DFT results

According to r2SCAN+rVV10, InSiTe (space group #166) has a mean Bader basin volume (In) of 24.2 Å³, a mean Bader basin volume (Si) of 24.4 Å³ and a mean Bader basin volume (Te) of 40.8 Å³. According to r2SCAN+rVV10, YAuTe2 (space group #46) has a mean Bader basin volume (Y) of 16.1 Å³, a mean Bader basin volume (Au) of 24.5 Å³ and a mean Bader basin volume (Te) of 34.5 Å³. According to DFT-r2SCAN, ScIrSn2 (space group Cmcm) has a mean Bader basin volume (Sc) of 12.3 Å³, a mean Bader basin volume (Ir) of 25.0 Å³ and a mean Bader basin volume (Sn) of 22.2 Å³. At the r2SCAN+U level, Nd4V5Si4O22 (space group #2) shows a mean Bader basin volume (Nd) of 16.1 Å³, a mean Bader basin volume (V) of 7.6 Å³, a mean Bader basin volume (Si) of 2.7 Å³ and a mean Bader basin volume (O) of 13.4 Å³. At the DFT-r2SCAN level, Sr2CuO2F (space group #166) shows a mean Bader basin volume (Sr) of 18.2 Å³, a mean Bader basin volume (Cu) of 23.1 Å³, a mean Bader basin volume (O) of 16.8 Å³ and a mean Bader basin volume (F) of 16.6 Å³. At the DFT-r2SCAN level, SrPd4Bi (space group #216) shows a mean Bader basin volume (Sr) of 16.6 Å³, a mean Bader basin volume (Pd) of 18.7 Å³ and a mean Bader basin volume (Bi) of 25.2 Å³. At the r2SCAN+rVV10 level, CrTeCl (space group #156) shows a mean Bader basin volume (Cr) of 11.4 Å³, a mean Bader basin volume (Te) of 34.4 Å³ and a mean Bader basin volume (Cl) of 27.5 Å³. According to DFT-r2SCAN, Ra2ScO3F (space group I4mm) has a mean Bader basin volume (Ra) of 27.6 Å³, a mean Bader basin volume (Sc) of 8.5 Å³, a mean Bader basin volume (O) of 15.0 Å³ and a mean Bader basin volume (F) of 15.1 Å³. At the DFT-r2SCAN level, MgPdAuIn (space group #216) shows a mean Bader basin volume (Mg) of 5.7 Å³, a mean Bader basin volume (Pd) of 21.8 Å³, a mean Bader basin volume (Au) of 25.3 Å³ and a mean Bader basin volume (In) of 17.1 Å³. At the DFT-r2SCAN level, Fe3Ni3Al2 (space group #47) shows a mean Bader basin volume (Fe) of 12.2 Å³, a mean Bader basin volume (Ni) of 14.9 Å³ and a mean Bader basin volume (Al) of 6.1 Å³. At the DFT-r2SCAN level, CsCa(CO3)2 (space group #15) shows a mean Bader basin volume (Cs) of 35.0 Å³, a mean Bader basin volume (Ca) of 12.3 Å³, a mean Bader basin volume (C) of 3.1 Å³ and a mean Bader basin volume (O) of 17.3 Å³. According to DFT-r2SCAN, Sc4Hf3O12 (space group #1) has a mean Bader basin volume (Sc) of 8.5 Å³, a mean Bader basin volume (Hf) of 9.9 Å³ and a mean Bader basin volume (O) of 13.0 Å³.